DFT results

At the WC level, the (0001) face of CoNi$_{2}$ (space group No. 164) (12.0 Å film) shows a net magnetic moment μ of 1.03 μ_B/atom.
According to r2SCAN, the (001) surface of VSiO3 (space group C2/c) (7.4 Å film) (remark: not the ground state) has a net magnetic moment μ of 0.47 μ_B/atom.
According to PBEsol, InIr$_{2}$U$_{2}$ (space group No. 127) has a net magnetic moment μ of 0.18 μ_B/atom.
According to PBEsol, a (001) thin film of NiPd$_{2}$ (about 12 Å thick ({110} on the underlying cubic axes), with Rh for the outermost Pd) has a net magnetic moment μ of 0.71 μ_B/atom.
At the HSE06 level, the (110) face of FeMnNi$_{3}$Pt (space group No. 99) (5.6 Å film) shows a net magnetic moment μ of 1.75 μ_B/atom.
At the HSE06 level, InPd$_{2}$Tm$_{2}$ (space group No. 127) shows a net magnetic moment μ of 0.81 μ_B/atom.
At the r2SCAN level, CoFe$_{4}$NiPt$_{2}$ (space group No. 99) shows a net magnetic moment μ of 1.98 μ_B/atom.
According to r2SCAN+rVV10, the (10$\bar{1}$1) face of Fe$_{4}$Ni (space group No. 166) (6.3 Å film) has a net magnetic moment μ of 2.49 μ_B/atom.
At the HSE06 level, HfMoNbO$_{8}$Ti (space group No. 3) shows a net magnetic moment μ of 0.25 μ_B/atom.
At the HSE12s level, CoHf$_{4}$Ir$_{4}$Ni$_{3}$Zr$_{4}$ (space group No. 215) shows a net magnetic moment μ of 0.06 μ_B/atom.
At the MS-B86bl level, the (0001) face of Co$_{4}$Cu (space group No. 166) (10.1 Å film) shows a net magnetic moment μ of 1.37 μ_B/atom.
At the LDA level, the (100) surface of HfVO4 (space group Pmmm) (7.7 Å film) shows a net magnetic moment μ of 0.15 μ_B/atom.
At the HSE06 level, the (11$\bar{2}$0) face of Cu$_{2}$Ni$_{2}$Ru (space group No. 166) (6.4 Å film) shows a net magnetic moment μ of 0.62 μ_B/atom.
According to r2SCAN, the (11-20) surface of MnSe (space group P63/mmc) (5.6 Å film) (remark: not the ground state) has a net magnetic moment μ of 2.29 μ_B/atom.
According to LDA, the (11-20) surface of Np2NSb (space group R-3m) (5.0 Å film) has a net magnetic moment μ of 1.99 μ_B/atom.
According to r2SCAN, the (11$\bar{2}$0) face of Co$_{2}$Cu$_{4}$NiPt (space group No. 156) (6.4 Å film) has a net magnetic moment μ of 0.59 μ_B/atom.
At the r2SCAN level, Co$_{2}$NiRhRu (space group No. 8) shows a net magnetic moment μ of 1.15 μ_B/atom.
According to HISS, hexagonal Y3MnAl3Ge2 (10-10) (space group P-62m) (6.0 Å thick film) (remark: not the ground state) has a net magnetic moment μ of 0.45 μ_B/atom.
According to PBEsol, CCrGeMn$_{2}$ (space group No. 140) (remark: doubtful) has a net magnetic moment μ of 0.34 μ_B/atom.
According to r2SCAN, NiPd$_{2}$Rh$_{2}$ (space group No. 8) has a net magnetic moment μ of 0.81 μ_B/atom.
At the r2SCAN level, a (11$\bar{2}$0) thin film of CuRu (about 8 Å thick, with Co for the outermost Ru) shows a net magnetic moment μ of 0.66 μ_B/atom.
According to SCAN+rVV10, TiFe2Rh (space group F-43m) has a net magnetic moment μ of 1.23 μ_B/atom.
According to PBEsol+SOC, MnS$_{3}$Zr (space group No. 11) has a net magnetic moment μ of 0.96 μ_B/atom.
According to r2SCAN+rVV10, CoIr$_{3}$Mn$_{4}$Rh$_{4}$Si$_{4}$ (space group No. 215) has a net magnetic moment μ of 1.25 μ_B/atom.
At the B1WC level, AgLiMn$_{2}$S$_{8}$Zr$_{2}$ (space group No. 44) (remark: not the ground state) shows a net magnetic moment μ of 0.57 μ_B/atom.
According to vdW-DF-C09, AgCu$_{4}$Ni (space group No. 164) has a net magnetic moment μ of 0.03 μ_B/atom.
According to WC, a (001) thin film of CoTi$_{2}$ (about 10 Å thick ({100} on the underlying cubic axes), with Zr for the outermost Ti) has a net magnetic moment μ of 0.53 μ_B/atom.
At the PBEsol+SOC level, the (100) face of Ru$_{2}$Si$_{2}$U (space group No. 139) (4.1 Å film) (remark: not the ground state) shows a net magnetic moment μ of 0.30 μ_B/atom.
According to HSE06, a freestanding sheet of Co$_{2}$MnSe$_{6}$ (space group No. 12) (2 layers) has a net magnetic moment μ of 0.28 μ_B/atom.
At the OFR2 level, Ag$_{3}$CoCu$_{2}$ (space group No. 12) shows a net magnetic moment μ of 0.28 μ_B/atom.
At the PBEsol level, the (11$\bar{2}$0) face of Co$_{5}$NiRh$_{2}$ (space group No. 160) (3.8 Å film) shows a net magnetic moment μ of 1.43 μ_B/atom.
At the r2SCAN level, the (100) face of Fe$_{2}$Pt$_{3}$ (space group No. 43) (6.9 Å film) shows a net magnetic moment μ of 1.56 μ_B/atom.